First-principles data

crystal; symmetry; system; theory; result
orthorhombic V3Nb3Pt2; Pmm2, orthorhombic; -; HSE; near-Fermi-level density of states (DOS, window half-width ≈ 0.2 eV) 0.858 states/eV per atom
hexagonal TaTiSi; P-62m, hexagonal; -; BLYP; near-Fermi-level density of states (DOS, window half-width ≈ 0.2 eV) 0.899 states/eV per atom
tetragonal TaGe; I41md, tetragonal; -; GGA-PBEsol; "near-Fermi-level density of states (DOS, window half-width ≈ 0.2 eV) 0.872 states/eV per atom; mean Fermi velocity ⟨v_F⟩ 2.303 10⁵ m/s"
GeSi7C2; R3m; at 6 GPa; HSE; near-Fermi-level density of states (DOS, window half-width ≈ 0.2 eV) 0.060 states/eV per atom
La7In; Fm-3m; -; HSE; "near-Fermi-level density of states (DOS, window half-width ≈ 0.2 eV) 1.123 states/eV per atom; Hill shear modulus 12.58 GPa; VRH Young's modulus 32.83 GPa; second-order elastic constant C11 35.17 GPa; second-order elastic constant C12 24.42 GPa; second-order elastic constant C44 21.97 GPa"
AlB2-type NbB2; P6/mmm; +1.6% biaxial strain in the (10-10) plane, other dimensions held; rev-vdW-DF2; "near-Fermi-level density of states (DOS, window half-width ≈ 0.2 eV) 0.369 states/eV per atom; mean Fermi velocity ⟨v_F⟩ 7.854 10⁵ m/s; total energy per atom referenced to zero strain 9.986 meV/atom; average in-plane normal stress (+ tensile, − compressive) 10.32 GPa"
orthorhombic Ti5VNiPd; Pmm2, orthorhombic; +3% biaxial strain parallel to (100); r²SCAN; "near-Fermi-level density of states (DOS, window half-width ≈ 0.2 eV) 1.070 states/eV per atom; total energy per atom referenced to zero strain 20.96 meV/atom; average in-plane normal stress (+ tensile, − compressive) 6.994 GPa"
infinite-layer SrCuO2; P4/mmm, tetragonal; -; AM05; "near-Fermi-level density of states (DOS, window half-width ≈ 0.2 eV) 0.179 states/eV per atom; mean Fermi velocity ⟨v_F⟩ 6.763 10⁵ m/s"
TiCoGe; P-62m; -3.6% uniaxial strain along [11-20], other dimensions held; optB88-vdW; "near-Fermi-level density of states (DOS, window half-width ≈ 0.2 eV) 0.825 states/eV per atom; near-E_F spin polarization 2.19 %; largest local magnetic moment (spin contribution) 0.047 μ_B"
tetragonal Ca3MgCu2; P4/mmm, tetragonal; +1% biaxial strain parallel to (100); BEEF-vdW; "near-Fermi-level density of states (DOS, window half-width ≈ 0.2 eV) 0.859 states/eV per atom; total energy per atom referenced to zero strain 0.622 meV/atom; average in-plane normal stress (+ tensile, − compressive) 0.504 GPa"
HfTiPd2Cu2Al2; P-4m2; -; HSE; near-Fermi-level density of states (DOS, window half-width ≈ 0.2 eV) 0.315 states/eV per atom
TiSi; P4/mmm; on the lattice of TiAl; MS2; near-Fermi-level density of states (DOS, window half-width ≈ 0.2 eV) 0.543 states/eV per atom
tetragonal Fe2CrCSn; P4/mmm, tetragonal; -; r2SCAN+SOC; "near-Fermi-level density of states (DOS, window half-width ≈ 0.2 eV) 0.667 states/eV per atom; largest local magnetic moment (spin contribution) 2.544 μ_B; magnitude of the largest atomic orbital magnetic moment 0.043 μ_B"
trigonal RbMoSeO6; P312, trigonal; +3% [11-20] uniaxial strain, lateral dimensions fixed; r²SCAN; "near-Fermi-level density of states (DOS, window half-width ≈ 0.2 eV) 0.187 states/eV per atom; total energy per atom referenced to zero strain 6.397 meV/atom; uniaxial stress (+ tensile, − compressive) 4.622 GPa"
tetragonal ordered NiGa0.5Al0.5; P4/mmm, tetragonal; -; r2SCAN+rVV10; "near-Fermi-level density of states (DOS, window half-width ≈ 0.2 eV) 0.388 states/eV per atom; mean Fermi velocity ⟨v_F⟩ 7.250 10⁵ m/s"
Ni5Al3; Cmmm; +3% biaxial strain in the (010) plane; HSE; "near-Fermi-level density of states (DOS, window half-width ≈ 0.2 eV) 0.309 states/eV per atom; total energy per atom referenced to zero strain 13.78 meV/atom; average in-plane normal stress (+ tensile, − compressive) 5.803 GPa"
Nb2RuAl3; R-3m; -; r²SCAN; "near-Fermi-level density of states (DOS, window half-width ≈ 0.2 eV) 0.769 states/eV per atom; direction-averaged ω_p 4.145 eV; in-plane Drude plasma frequency 4.239 eV; c-axis Drude plasma frequency 3.950 eV; orientation-averaged ρλ product 11.64 10⁻¹⁶ Ω m²; basal-plane resistivity scaling figure of merit (ρ_0λ) 10.82 10⁻¹⁶ Ω m²"
trigonal TaMo4CN4; P3m1, trigonal; -; r²SCAN; near-Fermi-level density of states (DOS, window half-width ≈ 0.2 eV) 0.384 states/eV per atom
rhombohedral InBSb2; R3m, rhombohedral; -; r2SCAN+SOC; near-Fermi-level density of states (DOS, window half-width ≈ 0.2 eV) 0.300 states/eV per atom
TiWInC; P63mc; -; GGA-PBEsol; "near-Fermi-level density of states (DOS, window half-width ≈ 0.2 eV) 0.400 states/eV per atom; Hill shear modulus 112.9 GPa; VRH Young's modulus 279.1 GPa; second-order elastic constant C11 330.9 GPa; second-order elastic constant C12 89.43 GPa; second-order elastic constant C13 112.0 GPa"
orthorhombic ZrSi2; Cmmm, orthorhombic; -; WC; "near-Fermi-level density of states (DOS, window half-width ≈ 0.2 eV) 0.323 states/eV per atom; energy relative to the Cmcm phase 101.0 meV/atom"
tetragonal La2RhCuC; P4/mmm, tetragonal; -; GGA-PBEsol; "near-Fermi-level density of states (DOS, window half-width ≈ 0.2 eV) 0.475 states/eV per atom; Hill shear modulus 39.87 GPa; VRH Young's modulus 105.3 GPa; second-order elastic constant C11 171.5 GPa; second-order elastic constant C12 41.07 GPa; second-order elastic constant C13 40.59 GPa"
trigonal Ga2AlP2As; P-3m1, trigonal; at 6 GPa; LDA (VWN); near-Fermi-level density of states (DOS, window half-width ≈ 0.2 eV) 0.410 states/eV per atom
hexagonal NiAl; P63/mmc, hexagonal; -; BEEF-vdW; "near-Fermi-level density of states (DOS, window half-width ≈ 0.2 eV) 0.374 states/eV per atom; mean Fermi velocity ⟨v_F⟩ 7.097 10⁵ m/s"